First-principles data

| Crystal | System | Functional | Result |
|---|---|---|---|
| gaseous SbCl2(NCO) | name: dichloro(isocyanato)antimony | ωB97M-V without VV10//ωB97X-D3(BJ) | dipole moment 3.23 D |
| gaseous SbH2(iBu) | - | PBE0-D3(BJ) | dipole moment 1.06 D; HOMO energy -6.89 eV; calculated HOMO-LUMO gap 6.41 eV; zero-point energy 355.0 kJ/mol; standard entropy at 298 K 375 J/(mol K); harmonic wavenumber of the strongest infrared band 1950 cm-1 |
| gaseous PdMe2 | name: dimethylpalladium | ωB97M-V without VV10//ωB97X-D3(BJ) | dipole moment 1.50 D |
| an isolated pair of neutral O and Au atoms | lowest electronic state found, positive if the Au end is positive | scalar-relativistic r2SCAN | dipole moment (1.1 Å apart) -1.13 D; dipole moment (1.2 Å apart) -0.22 D; dipole moment (1.3 Å apart) 0.62 D; dipole moment (1.4 Å apart) 1.35 D; dipole moment (1.5 Å apart) 1.93 D; dipole moment (1.6 Å apart) 2.37 D |
| gaseous WOCl4(NHMe2) | - | PBE0-D3(BJ) | dipole moment 4.65 D; HOMO energy -8.59 eV; calculated HOMO-LUMO gap 4.18 eV; zero-point energy 276.5 kJ/mol; standard entropy at 298 K 482 J/(mol K); harmonic wavenumber of the strongest infrared band 362 cm-1 |
| an isolated pair of neutral F and Ba atoms | lowest electronic state found, positive if the Ba end is positive | scalar-relativistic r2SCAN | dipole moment (0.2 Å apart) 3.21 D; dipole moment (0.25 Å apart) 2.02 D; dipole moment (0.3 Å apart) 2.92 D; dipole moment (0.35 Å apart) -1.50 D; dipole moment (0.4 Å apart) -0.85 D; dipole moment (0.45 Å apart) -0.52 D |
| gaseous SiCl3(OAc) | - | PBE0-D3(BJ) | dipole moment 2.51 D; HOMO energy -8.63 eV; calculated HOMO-LUMO gap 8.02 eV; zero-point energy 151.7 kJ/mol; standard entropy at 298 K 419 J/(mol K); harmonic wavenumber of the strongest infrared band 1245 cm-1 |
| gaseous Rh(allyl)(cod) | cod: 1,5-cyclooctadiene | PBE0-D3(BJ) | dipole moment 0.76 D; HOMO energy -5.81 eV; calculated HOMO-LUMO gap 4.94 eV; zero-point energy 664.0 kJ/mol; standard entropy at 298 K 444 J/(mol K); harmonic wavenumber of the strongest infrared band 3011 cm-1 |